DFT results

Task: estimate the r²SCAN+rVV10 result for the reaction O-H* + Si2Cl6 + NMe3 → O-Si(SiCl3)Cl2* + NMe3·HCl (first ligand exchange; SiCl3 = trichlorosilyl) on α-cristobalite SiO2(101) surface with 4.9 single silanol groups/nm² (A_cell = 1.63 nm²).
Answer: zero-point correction to the co-adsorption energy of both molecules before reaction 0.00 eV